Calculated properties

| crystal | space group | case | observed | method | remark | result |
|---|---|---|---|---|---|---|
| C6H6ClO2PSn | P-1 | - | - | r2SCAN+rVV10 | - | elastic constant (C45) -1.0 GPa; elastic constant (C46) 0.3 GPa; elastic constant (C56) 0.7 GPa |
| Zn15Cu2Y2 | No. 166 | - | - | r²SCAN | - | volume 15 Å³ per atom |
| RhFeSr2O6 | No. 225 | - | - | r2SCAN+U | - | magnetisation 0.68 T; spin polarisation at Fermi level -100 % |
| PuInMnCl6 | No. 163 | - | - | r2SCAN+U+rVV10 | - | electron density of states mass 24 m_e; effective density of conduction states at 300 K 2.9e+21 per cm³; distance to the next conduction band of its spin 0.00 eV; hole density of states mass 24 m_e; effective density of valence states at 300 K 2.9e+21 per cm³; distance to the next valence band of its spin 0.00 eV |
| PtLa3Te2 | No. 139 | - | - | r2SCAN+rVV10 | - | interband ε2 (3 eV) 6.5; interband ε2 (5 eV) 9.9 |
| TaCu2LiSe4 | No. 111 | - | - | r2SCAN + SOC | - | valence spin splitting 0.00 meV; conduction spin splitting 29 meV; conduction spin splitting coefficient α 0.32 eV Å |
| AgIr2Y5 | No. 140 | - | - | r²SCAN | - | electrons per atom (filled shells, Y 4d) 2.0; band centre from the Fermi level (filled shells, Y 4d) -2.08 eV; electrons per atom (filled shells, Ir 5d) 8.1; band centre from the Fermi level (filled shells, Ir 5d) -2.75 eV; electrons per atom (filled shells, Ag 4d) 9.8; band centre from the Fermi level (filled shells, Ag 4d) -5.06 eV |
| Al2CuPt2NiTi2 | No. 115 | - | - | r²SCAN | - | resistivity times mean free path along worst axis 35.6 ×10⁻¹⁶ Ω m² |
| MoRuSi | Pnma | - | - | r²SCAN | - | mean Bader charge (Mo) 0.76 e; mean Bader charge (Ru) -0.99 e; mean Bader charge (Si) 0.23 e |
| MnSr2Te2F2 | No. 115 | - | - | r²SCAN | - | energy of formation -2.6 eV per atom |
| Sn2CaI6 | No. 166 | - | - | r2SCAN+rVV10 shifted to the HSE06 gap | - | calculated onset above band gap 0.21 eV; onset of direct absorption at 10 per μm 3.28 eV; direct absorption at 589 nm 0.00 per μm; efficiency of an ideal solar cell 0.5 μm thick by direct absorption 8.6 % |
| Nb2Hf | No. 139 | - | - | r²SCAN | - | absorption of a small sphere in water (400 to 700 nm) 15 μm²/μm³; absorption of a small sphere in water (700 to 1350 nm) 4.3 μm²/μm³ |
| Ca6P3N | No. 148 | - | - | r2SCAN+rVV10 shifted to the HSE06 gap | - | calculated onset above band gap 0.26 eV; onset of direct absorption at 10 per μm 2.67 eV; direct absorption at 589 nm 0.00 per μm; efficiency of an ideal solar cell 0.5 μm thick by direct absorption 14.2 % |
| FeCoSr2O6 | No. 139 | - | - | r2SCAN+U | - | elastic constant (C11) 269 GPa; elastic constant (C12) 77.7 GPa; elastic constant (C13) 83.4 GPa; elastic constant (C33) 255 GPa; elastic constant (C44) 91.8 GPa; elastic constant (C66) 80.2 GPa |
| Th4P3N2 | No. 12 | - | - | r²SCAN | - | plasma frequency 2.16 eV; rms Fermi velocity 3.55 ×10⁵ m/s; resistivity times mean free path 39.9 ×10⁻¹⁶ Ω m²; lowest plasma frequency 1.32 eV; highest plasma frequency 2.94 eV; resistivity times mean free path along best axis 23.3 ×10⁻¹⁶ Ω m² |
| Ca2LaPaBi4 | P2/m | - | - | r2SCAN+rVV10 | - | nearest neighbours (Pa–Bi) 3.11 Å; nearest neighbours (Ca–Bi) 3.20 Å; nearest neighbours (La–Bi) 3.26 Å |
| BeTi6Sb2 | No. 189 | - | - | r²SCAN | - | quadrupole coupling size (Sb) 91.0 MHz; highest NQR line (Sb) 27.3 MHz |
| Ga2ZnSr4 | No. 139 | - | - | r²SCAN | - | nearest neighbours (Sr–Ga) 3.36 Å; nearest neighbours (Sr–Zn) 3.36 Å |
| Ga2Au3Cu4 | No. 12 | - | - | r²SCAN | - | interband ε2 (3 eV) 10; interband ε2 (5 eV) 5.6 |
| GaInCu2Pd2Hf2 | No. 115 | - | - | r²SCAN | - | unscreened plasma energy of free electrons 4.08 eV; least unscreened plasma energy over polarisations 3.84 eV; lowest plasmon 13.67 eV; plasmonic quality −ε1/ε2 at 633 nm 0.22; sunlight absorbed by an opaque piece 48 %; daylight through a 10 nm film 35 % |
| IrCa2SrO5 | No. 71 | - | - | r²SCAN | - | electron density of states mass 6.8 m_e; effective density of conduction states at 300 K 4.4e+20 per cm³; distance to the next conduction band of its spin 0.05 eV; hole mass 0.51 m_e; hole density of states mass 2.5 m_e; effective density of valence states at 300 K 1e+20 per cm³ |
| Sr7Sb3N2 | No. 139 | Mössbauer hyperfine parameters of 121Sb | - | r2SCAN+rVV10 | - | mean isomer shift against InSb 1.40 mm/s |
| alluaudite-type Na3In2P3O12 | - | - | - | r²SCAN | - | mean electron mass 0.48 electron masses |
| HfCrNaO4 | No. 74 | - | - | r2SCAN+U shifted to the HSE06 gap | - | refractive index at 589 nm (along a) 1.95; refractive index at 589 nm (along b) 1.95; refractive index at 589 nm (along c) 1.94 |
| rock-salt barium sulfide | No. 225 | - | band gap = 4.0 eV | HSE06 | - | calculated band gap 3.1 eV |
| Ru2Tm5O12 | No. 12 | - | - | HSE06 | 4f levels left out | calculated band gap 2.4 eV |
| Cu4PtSi | No. 12 | - | - | r²SCAN | - | colour CIELAB (L*) 81; colour CIELAB (a*) 2; colour CIELAB (b*) 12; colour CIELAB (C*) 13 |
| C22H34Co2N2O20 | P-1 | - | - | r2SCAN+rVV10 | - | bulk modulus 30 GPa |
| Ni4O9P2 | No. 14 | - | - | r2SCAN+U | - | mean Bader charge (Ni) 1.38 e; mean Bader charge (P) 3.87 e; mean Bader charge (O) -1.47 e |
| Sc2Pt3CuSi4 | P-4m2 | - | - | r²SCAN | - | electrons per atom (filled shells, Si 3p) 3.0; band centre from the Fermi level (filled shells, Si 3p) -4.26 eV |
| niobium pyrophosphate | No. 29 | - | - | r²SCAN | - | electron mass (along b) 2.0 m_e; electron mass (along c) 2.4 m_e; electron mass (along a) 6.6 m_e |
| Zn3Pt4Fe | No. 51 | - | - | r²SCAN | - | field gradient Vzz (Fe) -2.03 ×10²¹ V/m²; field gradient's asymmetry (Fe) 0.38 |